ZrTa2Si (No. 63) | r²SCAN | Zr 4d electron count per atom (filled states): 3.1 | zirconium 4d band centre (filled states only, Fermi level at zero): -1.72 eV | Ta 5d electron count per atom (filled states): 4.0 | tantalum 5d band centre (filled states only, Fermi level at zero): -1.92 eV | Si 3p electron count per atom (filled states): 3.0 | silicon 3p band centre (filled states only, Fermi level at zero): -3.37 eV
Na3Y(BO3)2 (P21/c) | r²SCAN | Y 4d electron count per atom (filled states): 1.2 | yttrium 4d band centre (filled states only, valence band top at zero): -3.06 eV | B 2p electron count per atom (filled states): 1.1 | boron 2p band centre (filled states only, valence band top at zero): -4.13 eV | O 2p electron count per atom (filled states): 5.0 | oxygen 2p band centre (filled states only, valence band top at zero): -2.47 eV
NiPtSbO6 (P42nm) | r2SCAN+U | Ni 3d electron count per atom (filled states): 8.1 | nickel 3d band centre (filled states only, Fermi level at zero): -2.86 eV | Pt 5d electron count per atom (filled states): 7.4 | platinum 5d band centre (filled states only, Fermi level at zero): -4.47 eV | Sb 5s electron count per atom (filled states): 0.7 | antimony 5s band centre (filled states only, Fermi level at zero): -8.79 eV
TiMnAl2 (No. 123) | r²SCAN | Ti 3d electron count per atom (filled states): 3.1 | titanium 3d band centre (filled states only, Fermi level at zero): -1.59 eV | Mn 3d electron count per atom (filled states): 5.7 | manganese 3d band centre (filled states only, Fermi level at zero): -2.62 eV | Al 3p electron count per atom (filled states): 2.5 | aluminum 3p band centre (filled states only, Fermi level at zero): -3.28 eV
CoNiSi4 (No. 123) | r²SCAN | Co 3d electron count per atom (filled states): 8.1 | cobalt 3d band centre (filled states only, Fermi level at zero): -2.62 eV | Ni 3d electron count per atom (filled states): 8.9 | nickel 3d band centre (filled states only, Fermi level at zero): -3.51 eV | Si 3p electron count per atom (filled states): 2.8 | silicon 3p band centre (filled states only, Fermi level at zero): -4.92 eV
KBaUO4 (I4mm) | r2SCAN+U | U 5f electron count per atom (filled states): 2.6 | uranium 5f band centre (filled states only, valence band top at zero): -1.59 eV | O 2p electron count per atom (filled states): 4.8 | oxygen 2p band centre (filled states only, valence band top at zero): -2.91 eV
La3AsS5Br2 (No. 9) | r2SCAN+rVV10 | La 5d electron count per atom (filled states): 1.7 | La 4f electron count per atom (filled states): 0.2 | lanthanum 4f band centre (filled states only, valence band top at zero): -1.33 eV | As 4s electron count per atom (filled states): 1.7 | arsenic 4s band centre (filled states only, valence band top at zero): -10.28 eV | As 4p electron count per atom (filled states): 2.7
Sr2Ni7P4 (No. 31) | r²SCAN | Ni 3d electron count per atom (filled states): 8.9 | nickel 3d band centre (filled states only, Fermi level at zero): -2.25 eV | P 3p electron count per atom (filled states): 4.1 | phosphorus 3p band centre (filled states only, Fermi level at zero): -4.75 eV
Sc2CoAgSn2 (No. 156) | r²SCAN | Sn 5s electron count per atom (filled states): 1.4 | tin 5s band centre (filled states only, Fermi level at zero): -7.84 eV | Sn 5p electron count per atom (filled states): 3.4 | tin 5p band centre (filled states only, Fermi level at zero): -2.59 eV
alpha-CsSO2F (No. 62) | r²SCAN | Cs 5p electron count per atom (filled states): 6.0 | cesium 5p band centre (filled states only, valence band top at zero): -6.00 eV | S 3p electron count per atom (filled states): 2.1 | sulfur 3p band centre (filled states only, valence band top at zero): -4.95 eV | O 2p electron count per atom (filled states): 4.9 | oxygen 2p band centre (filled states only, valence band top at zero): -2.83 eV
CuIn (No. 63) | r²SCAN | Cu 3d electron count per atom (filled states): 9.7 | copper 3d band centre (filled states only, Fermi level at zero): -3.30 eV | In 5s electron count per atom (filled states): 1.3 | indium 5s band centre (filled states only, Fermi level at zero): -5.26 eV | In 5p electron count per atom (filled states): 2.2 | indium 5p band centre (filled states only, Fermi level at zero): -3.62 eV
C3H5N5O (No. 14) | r2SCAN+rVV10 | N 2p electron count per atom (filled states): 3.8 | nitrogen 2p band centre (filled states only, valence band top at zero): -4.43 eV
MgNbIr2 (No. 139) | r²SCAN | Nb 4d electron count per atom (filled states): 4.2 | niobium 4d band centre (filled states only, Fermi level at zero): -3.65 eV | Ir 5d electron count per atom (filled states): 8.1 | iridium 5d band centre (filled states only, Fermi level at zero): -3.38 eV
Ti6Ga2C (No. 225) | r²SCAN | C 2p electron count per atom (filled states): 3.4 | carbon 2p band centre (filled states only, Fermi level at zero): -3.92 eV
Sr2Sc3Bi4 (P21/c) | r2SCAN+rVV10 | Sc 3d electron count per atom (filled states): 1.8 | scandium 3d band centre (filled states only, Fermi level at zero): -2.07 eV | Bi 6s electron count per atom (filled states): 1.7 | bismuth 6s band centre (filled states only, Fermi level at zero): -11.30 eV | Bi 6p electron count per atom (filled states): 4.3 | bismuth 6p band centre (filled states only, Fermi level at zero): -2.83 eV
VN3S2Cl2 (P-1) | r2SCAN+rVV10 | V 3d electron count per atom (filled states): 3.3 | vanadium 3d band centre (filled states only, valence band top at zero): -3.19 eV | N 2p electron count per atom (filled states): 3.6 | nitrogen 2p band centre (filled states only, valence band top at zero): -4.17 eV | S 3p electron count per atom (filled states): 2.8 | sulfur 3p band centre (filled states only, valence band top at zero): -4.88 eV
FrAmW2O8 (No. 2) | r2SCAN+U | O 2p electron count per atom (filled states): 4.8 | oxygen 2p band centre (filled states only, valence band top at zero): -3.75 eV
Sc3Ga2Al (No. 65) | r²SCAN | Al 3p electron count per atom (filled states): 2.3 | aluminum 3p band centre (filled states only, Fermi level at zero): -2.87 eV
LaSi (No. 63) | r²SCAN | La 5d electron count per atom (filled states): 2.2 | lanthanum 5d band centre (filled states only, Fermi level at zero): -1.94 eV | La 4f electron count per atom (filled states): 0.1 | lanthanum 4f band centre (filled states only, Fermi level at zero): -1.56 eV | Si 3p electron count per atom (filled states): 2.8 | silicon 3p band centre (filled states only, Fermi level at zero): -2.55 eV
BaGd2PdO5 (P4/mbm) | r²SCAN | Ba 5p electron count per atom (filled states): 5.9 | barium 5p band centre (filled states only, valence band top at zero): -11.49 eV | Gd 5d electron count per atom (filled states): 1.3 | gadolinium 5d band centre (filled states only, valence band top at zero): -2.96 eV | Gd 4f electron count per atom (filled states): 7.1 | gadolinium 4f band centre (filled states only, valence band top at zero): -2.97 eV
Ca6Bi3P (No. 12) | r2SCAN+rVV10 | Bi 6s electron count per atom (filled states): 1.8 | bismuth 6s band centre (filled states only, valence band top at zero): -9.54 eV | Bi 6p electron count per atom (filled states): 4.9 | bismuth 6p band centre (filled states only, valence band top at zero): -0.90 eV | P 3p electron count per atom (filled states): 5.0 | phosphorus 3p band centre (filled states only, valence band top at zero): -1.76 eV
BaCrOsO6 (P312) | r²SCAN | Ba 5p electron count per atom (filled states): 5.9 | barium 5p band centre (filled states only, valence band top at zero): -11.81 eV | Cr 3d electron count per atom (filled states): 4.0 | chromium 3d band centre (filled states only, valence band top at zero): -2.94 eV | Os 5d electron count per atom (filled states): 4.9 | osmium 5d band centre (filled states only, valence band top at zero): -5.95 eV
Ni6ZnAl (P4/mmm) | r²SCAN | Ni 3d electron count per atom (filled states): 8.9 | nickel 3d band centre (filled states only, Fermi level at zero): -1.94 eV | Zn 3d electron count per atom (filled states): 10 | zinc 3d band centre (filled states only, Fermi level at zero): -7.22 eV | Al 3p electron count per atom (filled states): 2.5 | aluminum 3p band centre (filled states only, Fermi level at zero): -4.30 eV
Zr5Ge2As2 (No. 64) | r²SCAN | As 4s electron count per atom (filled states): 1.5 | arsenic 4s band centre (filled states only, Fermi level at zero): -11.74 eV | As 4p electron count per atom (filled states): 3.7 | arsenic 4p band centre (filled states only, Fermi level at zero): -3.81 eV
Ni2VTeSe2 (No. 11) | r2SCAN+rVV10 | Te 5p electron count per atom (filled states): 4.3 | tellurium 5p band centre (filled states only, Fermi level at zero): -3.58 eV | Se 4p electron count per atom (filled states): 4.5 | selenium 4p band centre (filled states only, Fermi level at zero): -3.88 eV
CdSbAt (No. 11) | r2SCAN+rVV10 | Cd 4d electron count per atom (filled states): 10 | cadmium 4d band centre (filled states only, valence band top at zero): -8.96 eV | Sb 5s electron count per atom (filled states): 1.8 | antimony 5s band centre (filled states only, valence band top at zero): -9.53 eV | Sb 5p electron count per atom (filled states): 3.6 | antimony 5p band centre (filled states only, valence band top at zero): -2.83 eV
BaCo2Al3 (No. 63) | r²SCAN | Ba 5p electron count per atom (filled states): 5.9 | barium 5p band centre (filled states only, Fermi level at zero): -13.51 eV | Co 3d electron count per atom (filled states): 7.9 | cobalt 3d band centre (filled states only, Fermi level at zero): -2.17 eV | Al 3p electron count per atom (filled states): 2.5 | aluminum 3p band centre (filled states only, Fermi level at zero): -2.89 eV
BaPd2F11 (No. 140) | r²SCAN | Ba 5p electron count per atom (filled states): 5.9 | barium 5p band centre (filled states only, Fermi level at zero): -9.30 eV | Pd 4d electron count per atom (filled states): 7.4 | palladium 4d band centre (filled states only, Fermi level at zero): -3.85 eV | F 2p electron count per atom (filled states): 5.5 | fluorine 2p band centre (filled states only, Fermi level at zero): -2.42 eV
MgCu5Zn2 (No. 71) | r²SCAN | Cu 3d electron count per atom (filled states): 9.8 | copper 3d band centre (filled states only, Fermi level at zero): -3.08 eV | Zn 3d electron count per atom (filled states): 10 | zinc 3d band centre (filled states only, Fermi level at zero): -7.72 eV
Y3Ir2Ge3 (No. 63) | r²SCAN | Ge 4p electron count per atom (filled states): 3.0 | germanium 4p band centre (filled states only, Fermi level at zero): -3.16 eV
AgRhS2 (No. 160) | r²SCAN | Ag 4d electron count per atom (filled states): 9.8 | silver 4d band centre (filled states only, valence band top at zero): -3.68 eV | Rh 4d electron count per atom (filled states): 7.8 | rhodium 4d band centre (filled states only, valence band top at zero): -2.55 eV | S 3p electron count per atom (filled states): 4.5 | sulfur 3p band centre (filled states only, valence band top at zero): -3.73 eV
LaY2Pt9 (No. 166) | r²SCAN | Pt 5d electron count per atom (filled states): 8.9 | platinum 5d band centre (filled states only, Fermi level at zero): -3.47 eV